| Crystal | Symmetry | System | Functional | Remark | Result |
|---|---|---|---|---|---|
| scheelite-type SrMoO4 | I41/a | Re substituting for Sr, 1 in 4 | DFT-r2SCAN | - | net magnetic moment of the simulation cell (spin only) 1 Bohr magnetons; maximum local spin moment 1.288 Bohr magnetons |
| trigonal Rb2KRhCl6 | P-3m1, #164 | - | DFT-PBEsol | - | min. optical phonon freq. at Γ (imag. as negative) 27.99 cm^-1 |
| monoclinic GdO2 | C2/m, #12 | N on the O site (4-fold site), 1 in 16 | DFT-r2SCAN | doubtful: the run may have ended in a false, metastable or unconverged electronic or spin state | net magnetic moment of the simulation cell (spin only) 57 Bohr magnetons |
| tetragonal MgGa2GeN4(100) | I-42m, #121 | 11.4 Å film | HSE12 | - | calculated band gap 1.3 eV |
| rhombohedral FeCoNi3 | R3m, #160 | - | PET-OMat-S (machine-learned potential) | - | min. optical phonon freq. at Γ (imag. as negative) 87.69 cm^-1 |
| CaF2-type CoSi2 | - | - | rev-vdW-DF2 | - | DOS near E_F (about ±0.4 eV) 0.378 states/eV per atom |
| B2 SmRh | - | - | DFT-r2SCAN | - | compression modulus 84 GPa |
| tetragonal Cs2TeI4(101) | I4/mmm, #139 | 19.3 Å film | r2SCAN+D3(BJ)-ATM | - | calculated smallest valence-to-conduction band gap at the same k-point 1.853 eV |